Task: estimate the SevenNet-l3i5 (machine-learned potential) result for NbCrGe in No. 156 (remark: doubtful: it relaxed to a cell whose proportions differ from the given one's by over 8%).
Answer: frequency of the lowest Γ-point optical mode (negative values denote imaginary frequencies) 71.27 cm^-1

Task: estimate the GW (G₀W₀@PBE) result for MgZn2SSe2 in No. 156.
Answer: theoretical lowest direct bandgap 2.724 eV

Task: estimate the r2SCAN result for TaW3N4 in No. 38 ((001) plane strained biaxially by +2%).
Answer: mean density of states in a window of roughly ±0.2 eV centred on EF 0.454 states/eV per atom, strain energy 19.88 meV per atom and average in-plane normal stress (+ tensile, − compressive) 15.12 GPa

Task: estimate the PBE result for HfZr3O8 in No. 115 ((001) plane strained biaxially by -1.6%).
Answer: effective mass of electrons 0.93 m₀

Task: estimate the PBEsol result for Sr2HfMnO6 in No. 123 (+1.5% uniaxial strain parallel to [100]) (remark: not the ground state).
Answer: highest spin moment of any atom 2.692 Bohr magnetons, strain energy 2.531 meV per atom and uniaxial normal stress (compression negative) 4.370 GPa

Q: What does mBJ give for Ba4PbZr5O15 in No. 123 (remark: doubtful)?
A: The orientationally averaged effective hole mass (harmonic average) is 2.076 m₀.

Q: What does PBE+D3(BJ) give for barium iodide (BaI2) in No. 164?
A: The total-energy difference E − E_Pnma is 94.11 meV per atom.

Task: estimate the LAK result for ZnSnO2 in No. 99.
Answer: orientationally averaged effective hole mass (harmonic average) 0.869 m₀

Task: estimate the PBE+D3 result for Cu4GeP10 in R3m.
Answer: mean density of states in a window of roughly ±0.4 eV centred on EF 0.096 states/eV per atom

Q: What does CHGNet 0.3.0 (machine-learned potential) give for AgNi in No. 123 (+1.2% uniaxial strain parallel to [001])?
A: The strain energy is 0.639 meV per atom and the uniaxial normal stress (compression negative) is 1.286 GPa.

Q: What does MACE-MPA-0 (machine-learned potential) give for SrAg3AuSb2 in R3m?
A: The ΔHf is -0.3 eV/atom.

Task: estimate the GLLB-SC result for HfZr2GeO8 in No. 115 (at 10 gigapascals).
Answer: effective mass of electrons 0.45 m₀

Task: estimate the Tersoff (force field) result for SiGe in No. 51 ((010) plane strained biaxially by +3%).
Answer: frequency of the lowest Γ-point optical mode (negative values denote imaginary frequencies) 181.6 cm^-1

Q: What does PBEsol give for Li2HgPb in No. 194?
A: The density ρ is 7.660 g/cm3, the average nearest-neighbor distance is 2.873 angstrom, the a is 4.900 angstrom, the lattice parameter c is 8.791 angstrom and the avg. NN distance at the Hg site (9 neighbors) is 3.071 angstrom.

Task: estimate the optB88-vdW result for HfTa3O8 in No. 47 (lattice fixed to that of HfV3O8).
Answer: mean density of states in a window of roughly ±0.4 eV centred on EF 0.401 states/eV per atom

Task: estimate the AM05 result for rocksalt indium(III) nitride in No. 225.
Answer: mean density of states in a window of roughly ±0.2 eV centred on EF 0.050 states/eV per atom and energy relative to wurtzite 139.6 meV per atom

Q: What does PBE give for Tl6VNbO8 in No. 38 ((001) plane strained biaxially by +1.6%)?
A: The a is 11.30 angstrom, the cell parameter along the b axis is 8.579 angstrom, the lattice parameter c is 7.297 angstrom, the density ρ is 7.031 g/cm3, the average nearest-neighbor distance is 2.096 angstrom and the smallest first-neighbour distance of thallium is 2.481 angstrom.

Q: What does r2SCAN give for Zr3Mo3Bi2 in R32 (remark: doubtful)?
A: The mean density of states in a window of roughly ±0.2 eV centred on EF is 0.518 states/eV per atom.

Task: estimate the PBEsol result for a 2D sheet of InGaS2 (+3% equibiaxial in-plane strain).
Answer: strain energy 13.49 meV per atom and average in-plane stress (tensile positive) 2.442 N/m

Task: estimate the PBE+D3 result for MgZnO2 in No. 156 ((0001) plane strained biaxially by +2%, remaining dimensions unchanged).
Answer: strain energy 7.496 meV per atom and average in-plane normal stress (+ tensile, − compressive) 5.364 GPa

Q: What does r2SCAN give for FeRhPtAl in No. 47?
A: The mean density of states in a window of roughly ±0.2 eV centred on EF is 0.609 states/eV per atom, the mean Fermi speed is 3.331 10⁵ m/s, the spin polarization around the Fermi energy is -72.78 % and the highest spin moment of any atom is 3.257 Bohr magnetons.

Task: estimate the PBE result for Sc8InGaAl2N12 in No. 2 ((001) plane strained biaxially by -1.5%) (remark: without LO-TO splitting).
Answer: maximum zone-center phonon frequency (no LO-TO splitting) 706 cm^-1

Q: What does GFN1-xTB (tight binding) give for Zr2SSe3 in No. 156 (remark: doubtful: it relaxed to a cell whose proportions differ from the given one's by over 8%)?
A: The incompressibility is 48 GPa.

Task: estimate the PBE result for ZrHf2O6 in No. 21.
Answer: frequency of the lowest Γ-point optical mode (negative values denote imaginary frequencies) -40.35 cm^-1